First-principles data

- gas-phase reaction Ta(N(CH3)2)5 → Ta(N(CH3)2)4 + N(CH3)2: optB88-vdW//PBE0-D3(BJ) (remark: not checked against measurements) reaction enthalpy at 298 K 291.3 kJ/mol
- reaction MnH(CO)4(g) + e⁻ → MnH(CO)3⁺(g) + CO(g) + 2e⁻: r2SCAN-D4//ωB97X-D3(BJ) (remark: not checked against measurements; a ground state's spin is unsure) thermochemical threshold energy at 0 K 10.01 eV
- Ba-substituted perovskite SrTiO3 (3 Ba on Sr sites per 4 formula units), lowest arrangement found, (001) film clamped to the lattice of SrVO3, space group P4mm, pseudocubic axes a ≤ b: GGA-PBEsol (remark: not checked against measurements; functionals give different forms of the perovskite cell; for one orientation of the dopants; the cell is polar, so this may be a frozen ferroelectric's response; omits the quantum motion that keeps real SrTiO3 non-polar; includes local shifts around the defects) ionic polarization from formal charges 42.0 μC/cm²
- otherwise clean Si(001)-2×1, with one Ge atom in the nearest like top site that isn't bonded to the site, reaction SiH2Cl* → SiH2* + Cl* (decomposition of an adsorbed fragment; the group's Cl moves to a surface Si atom that is three or more bonds from its site, and its Si atom bonds to a surface Si atom that is two bonds from its site) at the two atoms of one dimer (Si-SiH2Cl and Si-Cl), 2.36 nm² cell: RPBE//r2SCAN+rVV10 (remark: r2SCAN+rVV10 missed its lab check on barriers; the path was followed in a higher electronic state) activation barrier 0.94 eV, reverse barrier 1.26 eV
- Au_4 on α-Al2O3(0001) with 15.3 μ-OH per nm² (hydroxylated surface), energetically best mounded or standing shape: r2SCAN+rVV10 shortest Au-Au distance within the cluster 2.50 Å, shortest distance to a surface O atom 2.13 Å, net Bader charge on the cluster -0.20 e, net Hirshfeld spin moment on the cluster 0.0 μB, adhesion energy against the free cluster frozen in this shape (positive if bound) 2.80 eV
- amorphous SiO2 surface with an OH density of 4.1 nm⁻², reaction O-H* + HfCpCl3 → O-HfCl3* + CpH (HfCpCl3 = trichloro(cyclopentadienyl)hafnium), surface cell area 1.45 nm², p = 10 Pa: transition-state theory on rev-vdW-DF2//r2SCAN+rVV10 (remark: this method missed its lab check on sticking probabilities; includes a surface proton's move; one patch of a glass that a learned potential made; the adsorbed and transition states count from slightly different forms of the surface; the reference surface relaxed to a lower form; the slab has a lower form; with estimated vibrations) log10 of the net rate per site in s⁻¹, ignoring competing reactions (150 °C) -4.6, log10 of the net rate per site in s⁻¹, ignoring competing reactions (250 °C) -4.2, log10 of the net rate per site in s⁻¹, ignoring competing reactions (350 °C) -3.9, log10 of the net rate per site in s⁻¹, ignoring competing reactions (450 °C) -3.7
- one Ni atom on suspended single-layer 1T-SnS2 with a closest-spaced pair of V_S, one per face: RPBE on r2SCAN+rVV10 geometries (remark: not checked against measurements) barrier to pass through the sheet from where it lands 1.49 eV
- reaction MoCp2* + O* → Mo(Cp)* + cyclo[CH(O)CHCHCHCH]* on Mo(321): optB88-vdW//rev-vdW-DF2 (remark: this method puts whole depositions too far uphill) reaction energy (each species adsorbed separately) 1.42 eV
- gas-phase reaction SiH2Cl2 + NH3 → SiHCl2(NH2) + H2: transition-state theory on ωB97M(2)//PBE0-D3(BJ) (remark: not checked against measurements; the barrier from the reactants' complex may be much higher) log10 of the rate per molecule in s⁻¹ under 100 Pa of the co-reactant (200 °C) -14.2, log10 of the rate per molecule in s⁻¹ under 100 Pa of the co-reactant (300 °C) -11.2, log10 of the rate per molecule in s⁻¹ under 100 Pa of the co-reactant (400 °C) -9.1
- the 180° domain wall on (11-20) in wurtzite Al0.833Mg0.083Ti0.083N, the armchair inversion boundary, one random arrangement of 240 sites: HSE06 on r2SCAN+rVV10 geometries (remark: not checked against measurements) wall energy 263 mJ/m², mean barrier for the wall to move one step, held flat 234 mJ/m²
- gas-phase dissociative ionization e⁻ + GeEt3 → GeEt2 + C2H5⁺ + 2 e⁻: PBE0-D3(BJ)//ωB97X-D3(BJ) (remark: not checked against measurements) thermochemical threshold energy at 0 K 10.12 eV
- amorphous InGaZnO4 with 6.9 OH per nm², Mo(CO)6 adsorbed, 1.16 nm² cell: transition-state theory on HSE06-D3(BJ)//r2SCAN+rVV10 (remark: not checked against measurements; one patch of a glass that a learned potential made; the slab has a lower form) Arrhenius activation energy of molecular desorption (250 °C) 0.73 eV, log10 of the rate constant of molecular desorption in s⁻¹ (150 °C) 8.3, log10 of the rate constant of molecular desorption in s⁻¹ (250 °C) 10.0, log10 of the rate constant of molecular desorption in s⁻¹ (350 °C) 11.1, log10 of the rate constant of molecular desorption in s⁻¹ (450 °C) 11.9